First-principles data

Q: What does DFT-HSE06 give for cubic SnCu4Sc (F-43m)?
A: The mean density of states in a window of roughly ±0.2 eV centred on E_F is 0.556 states/eV per atom.